Calculated properties

## alpha-quartz SiO2 in P3221, C on O's site next to interstitial Li, charge 0, spin 1/2, about C1 symmetry, nucleus: Si with 3 O at 1.61 to 1.62 Å and 1 C at 1.83 Å, 1.83 Å from the atom with the most spin
PBEsol on HSE06 geometries results
spin density integrated over the atom's Voronoi cell: 0.016 electrons

## gas-phase dissociative ionization e⁻ + Si(NMe2)3(OEt) → Si(NMe2)2(OEt) + NMe2⁺ (rearranged) + 2 e⁻
ωB97M-V//ωB97X-D3(BJ) results
remark: not checked against measurements
thermochemical onset at 0 K: 10.14 eV

## Ru(C6H6) adsorbed on Al/Ru-terminated RuAl(110)
optB88-vdW//rev-vdW-DF2 results
remark: the same calculation in rev-vdW-DF2 missed its lab check
formation energy E_f with respect to solid ruthenium and gaseous CH₄ and H₂: 5.71 eV

## amorphous Ga-Zn mixed oxide with a molar Ga-to-Zn ratio of 2:1, Ga atom (bonded to 4 O at 1.81 to 1.88 Å) (the lower in coupling of 2 such), melt-quench model no. 5, without defects
LAK on r2SCAN geometries results
remark: such values missed their lab check; a learned potential made the glass
nuclear quadrupole coupling constant C_Q of ⁷¹Ga: 10.2 MHz

## CdTe in No. 216, pure shear stress on the (001) plane in the [110] direction
PBEsol results
remark: the same calculation in r2SCAN missed its lab check
ideal shear strength (first maximum of the true stress): 4.67 GPa

## F/Si(100)-(2×1) (1 ML, one F per dimer atom), Ti atom (bonded to 4 N, and to F of the surface) of intact adsorbed Ti(NMe2)4, at a coverage of 0.85/nm²
r2SCAN ΔSCF on r2SCAN+rVV10 geometries results
remark: its lab check passed, but had no case like this; partly dissociated, with a bond stretched by over 18%; its calibration, in a metal, may not carry over; at best metastable, as a reacted form is lower; less sure for a transition metal in a compound
E_B(Ti 2p3/2) (adsorbate-free surface E_vac = 0, calibrated to one experimental line): 461.92 eV

## hydroxylated m-HfO₂(1̄11) with 2.3 terminal and 2.3 bridging OH groups per nm², gain peak (mostly the antisymmetric deformation of CH3 bonded to C; the lower in wavenumber of 2 such) in the infrared difference spectrum (after less before, reacting groups only, field normal to the surface, 20 cm-1 line width) of the step O-H* + GaEt3 → O-GaEt2* + C2H6, cell area 1.3 nm²
r2SCAN+rVV10 results
remark: such values missed their lab check in r2SCAN+rVV10; the product may have lower forms
ν̃_harm: 1470 cm⁻¹

## amorphous In-Ga-Zn-O (In:Ga:Zn = 1:4:1), O atom (bonded to 2 Ga and 1 Zn; 2.92 Å from the defect) at an O vacancy (charge +2; the missing O was bonded to 3 Ga; nearest metals Ga at 2.4 Å, Ga at 2.8 Å, Ga at 2.9 Å, Ga at 3.2 Å and Ga at 3.3 Å)
LAK on r2SCAN geometries results
remark: such values missed their lab check; a learned potential made the glass; includes a lasting rearrangement of the glass
¹⁷O quadrupole coupling C_Q (eQV_zz/h): 3.51 MHz

## a single Al adatom on Mo(211)
r2SCAN+rVV10 results
remark: the slab's magnetism may be an artefact
place-exchange energy with a surface atom: 0.477 eV

## isolated F adatom on a freestanding 2H-phase WS₂ monolayer biaxially stretched by 4%
HSE06 results
remark: such sites, shapes and spins missed their lab check
total spin magnetization for charge state +1: 0.0 Bohr magnetons
nearest-neighbour F–S distance in charge state +1: 1.58 angstrom
F height above the top atomic layer in charge state +1: 1.37 angstrom
Bader charge on F (q = +1): -0.68 e
total spin magnetization for charge state 0: 1 Bohr magnetons
nearest-neighbour F–S distance in charge state 0: 1.84 angstrom

## amorphous Ga-Zn mixed oxide with a molar Ga-to-Zn ratio of 1:1, Zn atom (bonded to 4 O at 1.89 to 2.00 Å), melt-quench model no. 8, without defects
LAK on r2SCAN geometries results
remark: such values missed their lab check; a learned potential made the glass
C_Q(⁶⁷Zn): -17.9 MHz

## Os in P63/mmc, (10-10) surface, 16.6 Å slab, relaxed in the 1×1 cell, cut between atomic planes 1.58 Å apart, for the Os atom 2.24 Å below the outermost atom
r²SCAN results
remark: r2SCAN probably overstates the clean faces' magnetism
atomic displacement along the outward surface normal from the bulk-truncated position: 0.01 angstrom
in-plane displacement from the bulk position: 0.00 angstrom
net Bader charge: 0.08 e
nearest-neighbor Os-Os distance: 2.623 angstrom
magnetic moment on the atom: 0.04 Bohr magnetons

## bare Cu(100) substrate, ordered monolayer of the amine C6H7N (R-NH2 → RNH2*, R = phenyl), coverage 5.26 molecules nm⁻², 2 per surface cell
r2SCAN+rVV10 on rev-vdW-DF2 geometries results
remark: this kind of calculation missed its lab check; such changes were mostly too negative; not every molecule is bonded to the surface
WF shift vs. uncoated substrate: -1.62 eV

## amorphous InGaZnO₄ with 6.9 OH groups/nm², C atom (in a molecule with no bond to the surface; bonded to O and W; one of 6 alike) of intact adsorbed W(CO)6, at a coverage of 0.86/nm²
r2SCAN on r2SCAN+rVV10 geometries results
remark: one small patch, and a learned potential made the glass; the surface is metastable, as it has a lower form
ground-state q_Bader(C): 0.92 e
Bader charge on core-ionised C, counting the hole's positive charge: 0.39 e
change in adsorbate Bader electron population from the ground state to the core-hole state (overestimates electron transfer): 0.05
full span of initial-state C 1s XPS shifts within the set of like atoms (highest − lowest): 0.13 eV

## HCOOH* → HCOO* + H* on Ru(0001) precovered with 2.0 CH₂CHCHCH₂/nm², surface cell area 1.02 nm²
harmonic transition-state theory on optB88-vdW//rev-vdW-DF2 results
remark: the same calculation in rev-vdW-DF2 missed its lab check on clean surfaces' barriers; any barrier to entering the layer is left out
log₁₀ of the reaction probability per gas-surface collision at 300 °C, without blocking by the layer: 0.0

## amorphous In-Ga mixed oxide with a molar In-to-Ga ratio of 2:1, O atom (bonded to 3 In; 3.23 Å from the defect) at interstitial H (charge +1; as a hydroxyl; nearest metals In at 2.5 Å, In at 2.6 Å, In at 2.8 Å, Ga at 2.8 Å and In at 3.1 Å)
r²SCAN results
remark: such values missed their lab check; a learned potential made the glass
¹⁷O quadrupole coupling C_Q (eQV_zz/h): 5.48 MHz
asymmetry parameter η of the electric field gradient tensor: 0.59